{"compound": "Ta15W", "space_group": "Pm-3m", "system": "substitutional vanadium on the Ta site (site 1 of 4), 1/30 substitution", "method": "HSE06", "mean density of states in a window of roughly ±0.4 eV centred on EF [states/eV per atom]": 1.046}
{"compound": "BaAu2GaSi", "space_group": "P4/nmm", "system": "neutral Ga-site vacancy, 30 atoms/cell", "method": "HSE06", "mean density of states in a window of roughly ±0.4 eV centred on EF [states/eV per atom]": 0.448}
{"compound": "Ba3Hf2BiO9", "space_group": "P-3", "method": "PBEsol", "remark": "doubtful: the average over energy may be far from the value at the Fermi level itself, and can even change the other way", "mean density of states in a window of roughly ±0.4 eV centred on EF [states/eV per atom]": 0.180}
{"compound": "CuGaCr4S8", "space_group": "F-43m", "system": "neutral native Cr interstitial, 28 atoms/cell", "method": "PBEsol", "remark": "not the ground state; doubtful: the moment doesn't fit the electron count, so bands are partly filled on this k-mesh", "mean density of states in a window of roughly ±0.4 eV centred on EF [states/eV per atom]": 0.269, "electron spin polarization in an energy window around EF [%]": -8.92, "net μ_spin per cell [μ_B]": 27.04, "largest local magnetic moment (spin contribution) [μ_B]": 3.178}
{"compound": "Ca8Bi5S", "space_group": "I-4", "system": "substitutional Pb on the Bi site (site 1 of 2), 1/10 substitution", "method": "LDA", "mean density of states in a window of roughly ±0.4 eV centred on EF [states/eV per atom]": 0.366}
{"compound": "YbRh2Si2", "space_group": "I4/mmm", "system": "Fe substituting for Rh, 1 in 10", "method": "SG4", "remark": "doubtful", "mean density of states in a window of roughly ±0.4 eV centred on EF [states/eV per atom]": 0.368}
{"compound": "ZrTiTe4", "space_group": "P2/m", "system": "Sc substituting for Ti, 1 in 4", "method": "LDA", "mean density of states in a window of roughly ±0.4 eV centred on EF [states/eV per atom]": 0.377}
{"compound": "La2Rh3Al", "space_group": "R-3m", "system": "neutral Rh on the La site, 24 atoms/cell", "method": "PBEsol", "mean density of states in a window of roughly ±0.4 eV centred on EF [states/eV per atom]": 0.521}
{"compound": "C14 MgIr2", "method": "optPBE-vdW", "mean density of states in a window of roughly ±0.4 eV centred on EF [states/eV per atom]": 0.735}
{"compound": "Pt2B", "space_group": "P6_3/mmc", "system": "substitutional Na on the Pt site, 1/16 substitution", "method": "rev-vdW-DF2", "mean density of states in a window of roughly ±0.4 eV centred on EF [states/eV per atom]": 0.444}
{"compound": "HfRu2FeC", "space_group": "P2/m", "method": "r2SCAN", "mean density of states in a window of roughly ±0.4 eV centred on EF [states/eV per atom]": 0.427}
{"compound": "EuMg2Sb2", "space_group": "P-3m1", "method": "LDA", "mean density of states in a window of roughly ±0.4 eV centred on EF [states/eV per atom]": 1.377, "electron spin polarization in an energy window around EF [%]": 96.47, "largest local magnetic moment (spin contribution) [μ_B]": 6.793}
{"compound": "V2CuAu3", "space_group": "Pm", "method": "vdW-DF2", "mean density of states in a window of roughly ±0.4 eV centred on EF [states/eV per atom]": 0.958, "electron spin polarization in an energy window around EF [%]": 54.93, "largest local magnetic moment (spin contribution) [μ_B]": 1.889}
{"compound": "ordered PtNi3Ge1.5Si2.5", "space_group": "Pm", "method": "LDA", "mean density of states in a window of roughly ±0.4 eV centred on EF [states/eV per atom]": 0.322}
{"compound": "HfFeB4", "space_group": "Cmmm", "system": "neutral Fe-on-B antisite (site 1 of 3), 24-atom cell", "method": "HSEsol", "mean density of states in a window of roughly ±0.4 eV centred on EF [states/eV per atom]": 0.206}
{"compound": "anti-ThCr2Si2-type La2BiO2", "method": "TM", "mean density of states in a window of roughly ±0.4 eV centred on EF [states/eV per atom]": 0.160}
{"compound": "Nb3Au2", "space_group": "I4/mmm", "system": "Ga substituting for Au, 1 in 10", "method": "PBEsol", "mean density of states in a window of roughly ±0.4 eV centred on EF [states/eV per atom]": 0.605}
{"compound": "TiNbGe", "space_group": "P-62m", "system": "neutral Ge-site vacancy (9-fold site), 27 atoms/cell", "method": "PBEsol", "mean density of states in a window of roughly ±0.4 eV centred on EF [states/eV per atom]": 0.633}
{"compound": "Mg12PtIn3", "space_group": "P4/mmm", "system": "substitutional Cd on the In site (site 2 of 2), 1/6 substitution", "method": "rMS-RPBEl", "mean density of states in a window of roughly ±0.4 eV centred on EF [states/eV per atom]": 0.408}
{"compound": "K2HfTaO6", "space_group": "Fm-3m", "system": "neutral Hf-site vacancy, 40 atoms/cell", "method": "PBEsol", "mean density of states in a window of roughly ±0.4 eV centred on EF [states/eV per atom]": 0.772}
{"compound": "Sr2Pd3AgBi4", "space_group": "P-4m2", "system": "neutral Pd-site vacancy (5-fold site), 30 atoms/cell", "method": "PBEsol", "mean density of states in a window of roughly ±0.4 eV centred on EF [states/eV per atom]": 0.463}
{"compound": "Au5Sn", "space_group": "R32", "method": "optB88-vdW", "remark": "doubtful: the k-mesh, or the interpolation on it, may be too coarse", "mean density of states in a window of roughly ±0.4 eV centred on EF [states/eV per atom]": 0.267}
{"compound": "Ca2RhAl3", "space_group": "R-3m", "system": "neutral Ca-on-Al antisite, 24-atom cell", "method": "r2SCAN", "mean density of states in a window of roughly ±0.4 eV centred on EF [states/eV per atom]": 0.487}
{"compound": "Hf6RuAl2", "space_group": "P-62m", "system": "neutral Ru-on-Hf antisite (13-fold site), 27-atom cell", "method": "HSE06", "mean density of states in a window of roughly ±0.4 eV centred on EF [states/eV per atom]": 0.660}